{"formula": "vitreous TeO₂", "case": "reaction Te-O + H2O → Te-OH + H-O of one molecule with one Te-O bond, lowest value found among bonds of this type", "xc": "PBE0-D3(BJ) on r2SCAN+rVV10 geometries", "remark": "the same calculation in r2SCAN+rVV10 missed its lab check on reaction energies; a learned potential made the glass; the attacked bond doesn't fully break", "reaction energy (from the free gas and the empty glass, negative if favourable) [eV]": -0.67}
{"formula": "β-Ga₂O₃", "case": "substitutional lithium on the gallium site paired with substitutional hafnium on the gallium site (LiGa–HfGa), charge 0, spin 1/2, on the Ga site with 6 O at a mean 2.00 Å and the Ga site with 6 O at a mean 2.00 Å, about C1 symmetry, nucleus: Ga with 6 O at 1.93 to 2.06 Å, 2.06 Å from the atom with the most spin", "xc": "DD-PBE0 on HSE06 geometries", "remark": "the isotropic part lacks core polarization", "isotropic ⁶⁹Ga hyperfine coupling a [MHz]": -43.8, "axial ⁶⁹Ga hyperfine coupling b (A∥ = a + 2b) [MHz]": -0.46}
{"formula": "bare ZrN(100)", "case": "ordered monolayer of the thiol C8H18S (R-SH → RS* + ½ H2, R = octyl), 3.18 molecules per nm², 1 per cell", "xc": "rev-vdW-DF2", "remark": "not checked against measurements", "reaction energy per molecule (from the uncoated surface and the gas, negative if favourable) [eV]": -2.46, "reaction energy per area (from the uncoated surface and the gas, negative if favourable) [eV/nm²]": -7.8, "work function of the uncoated surface [eV]": 2.73}
{"formula": "cubic indium phosphide (InP)", "sg": "F-43m", "case": "V_P at the In core of the 90° Lomer dislocation, Burgers vector 1/2⟨110⟩, line along ⟨110⟩, glide plane (001), core structure: 5/7 ring, one defect per 16.7 Å of line", "xc": "DFT (r2SCAN)", "remark": "this method missed its lab check in Si; includes the potential of a charged line, which depends on the cell; the crystal between the cell's cores is strongly sheared", "binding energy to the dislocation (positive if they attract, charge +1) [eV]": 1.98}
{"formula": "pristine (110) facet of Cu", "case": "ordered monolayer of the carboxylic acid C19H38O2 (R-COOH → RCOO* + ½ H2, R = octadecyl)", "xc": "rev-vdW-DF2", "remark": "not checked against measurements; a thicker slab binds a little more weakly; a small difference, which magnifies errors", "reaction energy per added molecule (on going from 3.72 to 4.46 per nm², negative if favourable) [eV]": -2.9, "reaction energy per added molecule (on going from 4.46 to 5.58 per nm², negative if favourable) [eV]": -2.0}
{"formula": "fluorine-terminated m-HfO₂(001) with a bridging F density of 7.6 nm⁻²", "case": "P atom (bonded to 3 H, and to Hf of the surface) of intact adsorbed PH3, adsorbed at an areal density of 0.95/nm²", "xc": "HSE06 ΔSCF on r2SCAN+rVV10 geometries", "remark": "not checked against measurements; one of several forms of this termination; the surface is metastable, as it has a lower form", "core-level P 2p3/2 binding-energy shift (relative to P bonded to 3 H in gaseous PH3) [eV]": 0.19}
{"formula": "θ-Al₂O₃", "sg": "C2/m", "case": "missing aluminum atom paired with substitutional hafnium on the aluminum site (VAl–HfAl), charge 0, spin 1, on the Al site with 4 O at a mean 1.77 Å and the Al site with 4 O at a mean 1.77 Å, about Cs symmetry, nucleus: Al with 4 O at 1.75 to 1.79 Å, 3.19 Å from the atom with the most spin, mean of 2 alike", "xc": "r2SCAN on HSE06 geometries", "remark": "the ground state is unsure; the isotropic part lacks core polarization", "isotropic ²⁷Al hyperfine coupling a [MHz]": -2.23, "axial ²⁷Al hyperfine coupling b (A∥ = a + 2b) [MHz]": 0.30}
{"formula": "reactant complex of the gas-phase ligand exchange Al(CH3CH(CH3)O)(CH3)2 + Ga(CH3)3 → Al(CH3)3 + Ga(CH3CH(CH3)O)(CH3)2", "case": "singlet state", "xc": "PBE0-D3(BJ)//ωB97X-D3(BJ)", "remark": "not checked against measurements", "enthalpy at 298 K relative to the separated reactants [kJ/mol]": -59.1}
{"formula": "Ag(100) slab, initially bare, with O surface coverage of 9.0 atoms per square nanometre", "case": "reaction H2O(g) → O(surface) + H2(g), surface area of 1.33 nm² per cell", "xc": "RPBE//r2SCAN+rVV10", "remark": "r2SCAN+rVV10 missed its lab check; a rebuilt layer, which a real surface needn't reach", "mean reaction energy (from zero up to this coverage) [eV]": 2.18}
{"formula": "rutile TiO2", "sg": "P42/mnm", "case": "Rh on Ti's site, charge 0, spin 1/2, about C2h symmetry, nucleus: O with 3 Ti at 1.94 to 1.98 Å, 4.08 Å from the atom with the most spin, mean of 4 alike, the higher in isotropic coupling's size of 2 such", "xc": "DD-PBE0 on HSE06 geometries", "isotropic ¹⁷O hyperfine coupling a [MHz]": -0.64, "axial ¹⁷O hyperfine coupling b (A∥ = a + 2b) [MHz]": -0.85, "quadrupole coupling eQVzz/h of ¹⁷O [MHz]": 1.45, "net spin on the atom (in its Voronoi cell) [electrons]": 0.004}
{"formula": "Al/Au(111) (single adatom, 1.5% biaxial compression)", "xc": "r2SCAN+rVV10", "distance to the nearest Au atom (at the easiest hop's saddle) [Å]": 2.43, "height above the clean surface's outermost atom (at the easiest hop's saddle) [Å]": 1.78, "Bader charge (at the easiest hop's saddle) [e]": 1.24, "magnitude of its Hirshfeld spin moment (at the easiest hop's saddle) [μB]": 0.00}
{"formula": "rhombohedral zinc indium gallium oxide (ZnInGaO₄)", "sg": "R3m", "case": "substitutional sulfur on the oxygen site (SO), ordered configuration, O site (1 Ga, 3 Zn neighbors), charge state q = 0, n_def = 1 × 10²⁰ cm⁻³", "xc": "r2SCAN + T-matrix and Boltzmann transport", "remark": "this method missed its lab check; the real, disordered material conducts heat much less well", "mean phonon-defect scattering rate (0.5 THz) [ns⁻¹]": 0.0040, "mean phonon-defect scattering rate (1.5 THz) [ns⁻¹]": 0.93}
{"formula": "monoclinic ZrO₂", "case": "substitutional chlorine on the oxygen site paired with substitutional aluminum on the zirconium site (ClO–AlZr), charge -1, spin 1/2, on the O site with 3 Zr at a mean 2.09 Å, about C1 symmetry, nucleus: Zr with 7 O at 2.07 to 2.27 Å, 3.19 Å from the atom with the most spin", "xc": "DD-PBE0 on HSE06 geometries", "remark": "not checked against measurements", "quadrupole coupling eQVzz/h of ⁹¹Zr [MHz]": -12.5}
{"formula": "cubic Y₂O₃", "sg": "Ia-3", "case": "missing oxygen atom paired with substitutional silicon on the yttrium site (VO–SiY), charge +1, C1 symmetry, local vibrational mode: the 2nd highest of 3", "xc": "RPBE at r2SCAN's lattice", "remark": "its lab check passed, but had no case like this", "harmonic wavenumber [cm-1]": 651}
{"formula": "α-cristobalite SiO₂(101) with OSiMe3 and OH coverages of 2.4 and 2.4 nm⁻²", "case": "C atom (in a molecule with no bond to the surface; bonded to N and 3 C; one of 2 alike) of intact adsorbed W(NtBu)2(NMe2)2, adsorbed at an areal density of 0.61/nm²", "xc": "r2SCAN ΔSCF on r2SCAN+rVV10 geometries", "remark": "its lab check passed, but had no case like this; one of several forms of this termination", "core-level C 1s binding energy (from the vacuum level of the adsorbate-free surface, calibrated to one measured line) [eV]": 290.41}
{"formula": "aluminum nitride (AlN)", "case": "substitutional beryllium on the aluminum site paired with substitutional boron on the aluminum site (BeAl–BAl), charge 0, spin 1/2, about C1 symmetry, nucleus: Al with 4 N at 1.88 to 1.93 Å, 4.3 Å from the atom with the most spin", "xc": "PBEsol on HSE06 geometries", "remark": "the isotropic part lacks core polarization", "isotropic ²⁷Al hyperfine coupling a [MHz]": 12.3, "axial ²⁷Al hyperfine coupling b (A∥ = a + 2b) [MHz]": 3.42}
{"formula": "clean Ge(100)-p(2×2) surface with asymmetric dimers", "case": "C atom (bonded to H and 2 C, and to Ge of the surface) of intact adsorbed RuCp2, adsorbed at an areal density of 0.78/nm²", "xc": "HSE06 ΔSCF on r2SCAN+rVV10 geometries", "remark": "its lab check passed, but had no case like this; partly dissociated, with a bond stretched by over 18%", "core-level C 1s binding energy (from the vacuum level of the adsorbate-free surface, calibrated to one measured line) [eV]": 289.00}
{"formula": "bare Si(100), with buckled dimers (p(2×2))", "case": "N atom (bonded to C and Ta) of intact adsorbed Ta(NtBu)(NEt2)3, coverage 0.42 per nm²", "xc": "PBEsol ΔSCF on r2SCAN+rVV10 geometries", "remark": "its lab check passed, but had no case like this; at best metastable, as a reacted form is lower", "core-level N 1s binding energy (from the vacuum level of the adsorbate-free surface, calibrated to one measured line) [eV]": 402.49}
{"formula": "amorphous Si2N2O with 1.7 NH2, 3.4 OH and 3.4 NH per nm²", "case": "etch step (*N)(*O)2SiF + HF(g) → (*N)(*O)SiF2 + *OH (HF breaking the Si-O back bond), at the Si that starts bonded to F at 1.59, O at 1.62, O at 1.62 and N at 1.70 Å, whose 1.62 Å bond breaks, 1.18 nm² cell", "xc": "rev-vdW-DF2//r2SCAN+rVV10", "remark": "not checked against measurements; one patch of a glass that a learned potential made; one site of one small amorphous model; the surface is metastable, as it has a lower form", "adsorption energy before reaction (negative if bound) [eV]": -0.78, "reaction energy (from the separated reactants to the product, at the best site found) [eV]": -0.39}
{"formula": "cubic ordered ZnSe₀.₂₅S₀.₇₅", "sg": "P-43m", "case": "substitutional scandium on the zinc site (ScZn), alloy with an ordered atomic arrangement", "xc": "r2SCAN with HSE06 band edges + a polaron self-interaction correction", "remark": "this method missed its lab check on levels", "zero phonon line (hole capture at charge 0) [eV]": 2.53, "relaxation energy (hole capture at charge 0) [eV]": 0.35, "mean phonon energy (hole capture at charge 0) [meV]": 33, "lower bound on the Huang Rhys factor (hole capture at charge 0)": 10.5, "classical barrier to nonradiative capture (hole capture at charge 0) [eV]": 3.39, "emission width at 300 K (hole capture at charge 0) [eV]": 0.34}
{"formula": "amorphous In-Zn oxide (In:Zn = 2:1)", "case": "O atom (bonded to 4 In; 3.06 Å from the defect) at an O vacancy holding two H (charge 0; as two H on metals; the missing O was bonded to 3 In and 1 Zn; nearest metals In at 2.0 Å, In at 2.1 Å, In at 2.4 Å, Zn at 2.7 Å and In at 3.3 Å)", "xc": "HSE06 on r2SCAN geometries", "remark": "such values missed their lab check; a learned potential made the glass; the sign means little, as η is near 1", "quadrupole coupling C_Q of ¹⁷O [MHz]": 1.07}
{"formula": "bixbyite In₂O₃", "sg": "Ia-3", "case": "hydrogen at an interstitial site paired with substitutional carbon on the oxygen site (Hᵢ–C_{O}), total spin moment of 1 μB in the +2 charge state and 0 μB in the +1 charge state", "xc": "DFT (r2SCAN)", "remark": "it has rearranged away from the named sites; one charge is never the lowest (negative U); such energies were too low in their lab check", "vertical photoionization energy (electron release from charge +1) [eV]": 1.11}
{"formula": "orthorhombic Hf0.5Zr0.5O2 between W(001) electrodes with 6.0 more O per nm²", "case": "W atom (bonded to 1 C at 1.92 Å, 2 O at 2.00 to 2.15 Å and 5 W at 2.71 to 3.40 Å; bonded to the added C; 0.3 Å outside the electrode's outer plane that the polarization points towards) at C on O's site (in the electrode's outer plane that the polarization points towards) in a stack", "xc": "PBEsol ΔSCF on r2SCAN geometries", "remark": "atoms' shifts narrowly missed their lab check; one small model of the interface; the stack has a lower, rebuilt form; atoms move off their sites", "core-level W 4f binding-energy shift (relative to the same atom without the defect) [eV]": -0.06, "initial-state part of the W 4f shift (relative to the same atom without the defect) [eV]": -0.18, "final-state (screening) part of the W 4f shift (relative to the same atom without the defect) [eV]": 0.12}
{"formula": "nickel substituting for Cu at the (211) twin boundary in θ-CuAl₂", "case": "areal solute density 2.71 atoms/nm²", "xc": "DFT (r2SCAN)", "remark": "may include another fault beside the boundary", "shortest Ni-Al distance [Å]": 2.40, "shortest Ni-Cu distance [Å]": 2.43, "Bader charge of the Ni solute [e]": -3.08, "expansion normal to the boundary, relative to the clean one [Å]": -0.06}
{"formula": "ordered Hf₀.₅Zr₀.₅O₂", "sg": "Cmmm", "case": "substitutional arsenic on the oxygen site (AsO), Wyckoff site 4g with 1 Hf and 2 Zr neighbors at an average distance of 2.10 Å", "xc": "r2SCAN with HSE06 band edges", "remark": "a charge may not be stable; the carriers may be the host's own; this method missed its lab check", "highest stable charge [e]": 7}
{"formula": "reaction Ti(CH3CH(CH3)O)* → Ti(CH3C(CH3)O)* + H* on Si/Ti-terminated Ti5Si3(0001)", "xc": "r2SCAN+rVV10//rev-vdW-DF2", "remark": "the same calculation in rev-vdW-DF2 missed its lab check; run without spin, with rev-vdW-DF2's change with spin added; the program warned about an electronic state", "activation barrier from the adsorbed reactant [eV]": 0.41}
{"formula": "pristine (110) facet of Ta", "case": "ordered monolayer of the phosphonic acid C6H6F9O3P (R-PO(OH)2 → RPO3H* + ½ H2, R = 1H,1H,2H,2H-perfluorohexyl), surface density 2.61 molecules per nm², 1 in each cell", "xc": "optB88-vdW on rev-vdW-DF2 geometries", "remark": "not checked against measurements", "reaction energy per molecule (from the uncoated surface and the gas, negative if favourable) [eV]": -3.78}
{"formula": "C diffusion along the Σ9 (221)[1-10] symmetric tilt grain boundary in fcc Ir", "xc": "RPBE", "remark": "the same calculation in r2SCAN missed its lab check", "energy of the substitutional C above the most stable state of C there [eV]": 1.51, "energy of the interstitial C above the most stable state of C there [eV]": 0.00}
{"formula": "pre-reactive complex for the protonolysis reaction MoOF₄ + H₂O₂ → MoO(OOH)F₃ + HF in the gas phase", "case": "singlet state", "xc": "ωB97M-V//ωB97X-D3(BJ)", "remark": "not checked against measurements", "enthalpy at 298 K relative to the separated reactants [kJ/mol]": -60.4}
{"formula": "hydroxylated hexagonal La2O3(0001), with 10.0 OH per nm²", "case": "C atom (in C9H24N3Zr; bonded to 2 H, N and C; one of 3 alike) of the adsorbed product of the step O-H* + Zr(NEtMe)4 → O-Zr(NEtMe)3* + HNEtMe, coverage 0.83 per nm²", "xc": "r2SCAN on r2SCAN+rVV10 geometries", "remark": "one of several forms of this termination; the surface is metastable, as it has a lower form; the product may have lower forms; a little less sure, as it converged slowly", "Bader charge of C (with the core hole, counting its charge) [e]": -0.72, "adsorbate's gain of Bader electrons with the core hole (which overstates the charge transfer)": 0.11}
{"formula": "C", "sg": "Fd-3m", "case": "B on C's site next to B on C's site, charge 0, D3d symmetry, atom: one of the defect's two B, with 3 C and 1 B as neighbours", "xc": "RPBE at r2SCAN's lattice", "single-atom (Einstein) wavenumber (stiffest axis, with all other atoms held) [cm-1]": 1032}
{"formula": "β-ZrF₄(-111) surface", "case": "reaction Zr* + 4 F* + 4 Ga(NMe2)3(g) → Zr vacancy + Zr(NMe2)4(g) + 4 GaF(NMe2)2(g) at a top Zr atom (originally bonded to 6 F), surface area of 1.80 nm² per cell", "xc": "rev-vdW-DF2//r2SCAN+rVV10", "remark": "r2SCAN+rVV10 missed its lab check on which materials etch", "overall reaction energy per atom removed [eV]": 3.96}